Simulation summary

Formula & Symmetry & Case & expt. & Functional & Remark & Surface energy γ [J/m2] \\
\hline
titanium niobium oxide (TiNbO$_{4}$) & Cmmm & (100) surface plane, 9.9 Å slab & - & PET-OMat-S (machine-learned potential) & - & 0.8 \\
KMgNiO6I & P312 & (11-20) surface, 5.2 Å film & - & PET-OMat-S (machine-learned potential) & - & 1.0 \\
cubic BAs & F-43m & (110) surface, 5.1 Å film & - & r2SCAN & - & 1.6 \\
ordered InP$_{0.2}$As$_{0.8}$ & R3m & (11-20) surface plane, 8.6 Å slab & - & PET-MAD-S 1.6 (machine-learned potential) & - & 0.6 \\
lithium iron germanide (LiFe$_{6}$Ge$_{4}$) & R-3m & (0001) surface plane, 19.1 Å slab & - & SevenNet-l3i5 (machine-learned potential) & - & 1.3 \\
FeB-type YNi & - & (001) surface plane, 8.2 Å slab & - & PBE & - & 1.3 \\
indium gallium phosphide (InGa$_{2}$P$_{3}$) & Imm2 & (010) surface plane, 11.8 Å slab & - & PET-OMAD-S (machine-learned potential) & - & 0.8 \\
orthorhombic V$_{2}$O$_{5}$ & Pmmn & (010) surface plane, 11.5 Å slab & - & PBE & doubtful: it includes the strain energy of another functional's geometry & 0.4 \\
ordered AlP$_{0.5}$As$_{0.5}$ & P3m1 & (11-20) surface plane, 11.9 Å slab & - & PBE+D3 & doubtful: it includes the strain energy of another functional's geometry & 0.9 \\
hafnium niobium carbide (HfNb$_{2}$C$_{3}$) & C2/m & (100) surface plane, 9.6 Å slab & - & PBE & - & 3.2 \\
hcp Ni & P63/mmc & (0001) surface, 16.3 Å film & Ni (Fm-3m): mean surface energy = 1.81 J/m² (at the melting point) & WC & doubtful: it includes the strain energy of another functional's geometry & 2.2 \\
MnP-type PdSi & Pnma & (001) surface plane, 6.2 Å slab & - & PET-MAD-S 1.6 (machine-learned potential) & - & 1.6 \\
rutile-type OsO$_{2}$ & - & (100) surface plane, 6.7 Å slab & - & r2SCAN+rVV10 & doubtful: it includes the strain energy of another functional's geometry & 2.4 \\
titanium oxide (Ti$_{3}$O$_{5}$) & Cmcm & (001) surface plane, 14.6 Å slab & - & SevenNet-0 (machine-learned potential) & - & 0.9 \\
Al$_{2}$GaP$_{2}$As & P3m1 & (11-20) surface plane, 3.9 Å slab & - & PBEsol & - & 0.7 \\
SrMg intermetallic & Pm-3m & (110) surface plane, 8.9 Å slab & - & PET-OMAD-S (machine-learned potential) & - & 0.4 \\
Sn$_{3}$SeTe$_{2}$ & P-3m1 & (10-10) surface plane, 15.1 Å slab & - & MACE-MPA-0 (machine-learned potential) & - & 0.2 \\
BiPO$_{4}$ & Cmcm & (001) surface plane, 10.8 Å slab & - & PET-MAD-S 1.6 (machine-learned potential) & - & 0.4 \\
copper hafnium phosphide (Cu$_{2}$HfP$_{2}$) & P-3m1 & (0001) surface plane, 12.2 Å slab & - & r2SCAN & doubtful: it includes the strain energy of another functional's geometry & 0.7 \\
GaSb & I-4m2 & (100) surface, 8.3 Å film & - & RPBE+D3 & doubtful: it includes the strain energy of another functional's geometry & 0.6 \\
GaAlN2 & P4/mmm & (110) surface, 6.2 Å film & - & LDA & doubtful: it includes the strain energy of another functional's geometry & 1.6 \\
Sn$_{2}$GeSiO$_{8}$ & Cmm2 & (010) surface plane, 9.6 Å slab & - & MACE-MPA-0 (machine-learned potential) & - & 0.9 \\
platinum tin selenide (PtSnSe) & P2$_{1}$3 & (001) surface plane, 9.5 Å slab & - & PET-OMat-S (machine-learned potential) & - & 0.7 \\
D022 VPd3 & I4/mmm & (100) surface, 7.6 Å film & - & CHGNet 0.3.0 (machine-learned potential) & - & 1.0 \\
bismuth aluminum oxide (BiAlO$_{3}$) & C2/m & (100) surface plane, 11.8 Å slab & - & PBE & - & 0.2 \\
beta-Li$_{3}$Sb & - & (110) surface plane, 4.6 Å slab & - & PBE & doubtful: it includes the strain energy of another functional's geometry & 0.5 \\
CoAgCu2 & P4/mmm & (110) surface, 5.7 Å film & - & PET-OMat-S (machine-learned potential) & - & 1.4 \\
fcc Ir & Fm-3m & (111) surface, 11.2 Å film & - & BLYP & doubtful: it includes the strain energy of another functional's geometry & 1.5 \\
sodium iron arsenide (NaFeAs) & P4/nmm & (100) surface plane, 9.7 Å slab & - & WC & doubtful & 1.2 \\
ordered Ta$_{0.5}$Nb$_{0.5}$Ru & P4/mmm & (110) surface plane, 4.3 Å slab & - & MACE-MPA-0 (machine-learned potential) & - & 2.1 \\
C11b NbSi$_{2}$ & I4/mmm & (001) surface plane, 12.2 Å slab & - & PW91 & - & 1.6 \\
AuCuIn$_{2}$ intermetallic & P-3m1 & (10-10) surface plane, 10.9 Å slab & - & PBEsol & - & 0.8 \\